Computed values

InGaO3 [Cm], +3% biaxial strain in the (100) plane
functional: DFT (PBE)
m$_e$*: 0.17 m0

rhombohedral H$_2$TaNbO$_6$ [R-3, rhombohedral]
functional: DFT (PBE)
m$_e$*: 0.57 m0

Sn3GeO4 [C2/m]
functional: rev-vdW-DF2
m$_e$*: 0.40 m0

cubic ScLiAg$_2$Cl$_6$ [Fm-3m, cubic], at 6 GPa
functional: r2SCAN meta-GGA
m$_e$*: 0.36 m0

AlNbO4 [P-4m2], at 20 GPa
functional: DFT (PBEsol)
remark: doubtful
m$_e$*: 0.71 m0

trigonal AlGa$_2$N$_3$ [P3m1, trigonal], +3% biaxial strain in the (0001) plane, other dimensions held
functional: r2SCAN meta-GGA
m$_e$*: 0.19 m0

monoclinic ordered MoSe$_{0.25}$Te$_{1.75}$ [Pm, monoclinic], -1.6% biaxial strain in the (001) plane
functional: rev-vdW-DF2
remark: doubtful
m$_e$*: 0.46 m0

ordered Ge$_{0.5}$Sn$_{0.5}$I$_2$, 2D slab, +0.75% biaxial strain in its plane
functional: DFT (PBE)
m$_e$*: 0.26 m0

Na2CO3 [C2/m], +1.5% biaxial strain in the (001) plane
functional: DFT (PBEsol)
m$_e$*: 0.61 m0

monoclinic Mo$_4$S$_3$Se$_4$Te [Cm, monoclinic]
functional: r²SCAN+D3(BJ)
m$_e$*: 0.68 m0

tetragonal NbZr$_2$AlO$_8$ [I-4, tetragonal], -3% uniaxial strain along [001]
functional: DFT (PBEsol)
m$_e$*: 1.29 m0

monoclinic GeC$_3$O$_8$ [C2, monoclinic], +4.5% biaxial strain in the (001) plane, other dimensions held
functional: r2SCAN meta-GGA
m$_e$*: 0.89 m0